Q: What does HSE06 ΔSCF on r²SCAN geometries give for an O atom (neighbours Ga at 1.84 Å (which has 4 O), In at 2.12 Å (5 O), In at 2.16 Å (5 O); 3.27 Å from the defect) at an O vacancy holding one H (charge -1; as H on metal; the missing O was bonded to 3 In and 1 Ga; nearest metals Ga at 1.5 Å, Zn at 1.9 Å, Ga at 2.2 Å, Zn at 3.2 Å and Ga at 3.3 Å) in amorphous InGaZnO$_4$ (remark: not checked against measurements; a learned potential made the glass; metals trap two of the electrons, and in HSE06 such forms are almost never as stable as charge +1; without the cell's charged background, about 0.2 eV higher per unit of positive charge)?
A: The O 1s chemical shift in binding energy, referenced to the average of all O sites in the defect-free film is -0.06 eV.

Task: estimate the HSE06 ΔSCF on r²SCAN geometries result for sulfur incorporated on the oxygen sublattice (S$_{O}$) in alpha-quartz SiO$_2$ (P3$_2$21) (charge +2, atom: O with 1 S at 1.78 Å and 2 Si at 1.80 to 1.86 Å, 1.8 Å from the defect) (remark: such values missed their lab check; metastable, as the same atoms form a lower defect).
Answer: ΔBE(O 1s) vs. defect-free bulk 4.21 eV